Within r2SCAN+rVV10, B diffusion along the coincidence interface of Rh(111) with two sheets of graphene (supercell with 13:16 surface unit cells, rotation angle 13.9°, in-plane strains in graphene of -1.6% and -1.6%) (remark: the same calculation in r2SCAN missed its lab check; an idealized interface) is found to have a relative stability of substitutional B (energy above the lowest-energy B state there) of 0.99 eV and an energy of interstitial B above the most favourable B configuration there of 0.00 eV.

Within r2SCAN meta-GGA, B diffusion along the Σ5(310)[001] symmetric tilt GB in bcc Mo (remark: this method missed its lab check) is found to have a relative stability of substitutional B (energy above the lowest-energy B state there) of 2.11 eV and an energy of interstitial B above the most favourable B configuration there of 0.00 eV.